compound, space group, system, functional, remark, result
orthorhombic K2BaAu4, Pmma, -, DFT-r2SCAN, -, V/N 30 A^3/atom
tetragonal CdCoS2 (110), I-42d, -, the study of adsorption in HSE06+D4 (starting from r2SCAN+rVV10's structures), -, CO adsorption energy (HSE06+D4) -0.88 eV
Tl2ZnO2, C2/c, -, DFT-r2SCAN, -, formation energy from the elements -0.9 eV per atom
hexagonal HoErTaB6 (10-10), P-6m2, -, r2SCAN+rVV10, -, E_surf 2.7 J m⁻²
TlSr2La4Hf10Se6S20, C2/m, -, DFT-r2SCAN, -, magnetic moment 0.0 Bohr magnetons per atom
NaZr3N4, R-3m, -, DFT-r2SCAN, -, magnetic moment 0.0 Bohr magnetons per atom
monoclinic CaMg7Ni2O10, C2/m, -, "r2SCAN, without spin-orbit coupling, averaged at 300 K, over all directions", -, direction-averaged hole mass 19.49 m0
tetragonal Li2AgAsS4, I-4, -, r2SCAN+rVV10, -, compression modulus 41 GPa
tetragonal Pt5Ga2Si8, I4/m, -, DFT-r2SCAN, -, magnetic moment 0.0 Bohr magnetons per atom
tetragonal Ba4As2Te (211), I-42d, -, r2SCAN+rVV10, may be polar, E_surf 0.7 J m⁻²
orthorhombic Ni2Pd4Pt3, Cmmm, -, DFT-r2SCAN, -, site magnetic moment (max.) 1.12 μB; magnetisation μ0M 0.41 T; abs(P(EF)) 46 %; energy of the lowest non-ferromagnetic order relative to the ferromagnetic state 7 meV per magnetic atom
triclinic Mo5ReAsTe7, P1, slab: large, RPBE, -, Ead of H using RPBE -0.29 eV; Ead of Cl using RPBE -0.72 eV; RPBE adsorption energy difference E_ads(H) − E_ads(Cl) 0.43 eV